Compound  System  Theory  Shortest Sb-Sb distance in the cluster [angstrom]  d_min to surface Al [angstrom]  Total Hirshfeld spin moment of the cluster [μB]  Adhesion energy relative to the free cluster frozen in its supported geometry (positive = bound) [eV]
a 5-atom Sb cluster on Al(111)  lowest flat-lying form  r2SCAN+rVV10  2.87  2.69  0.0  9.64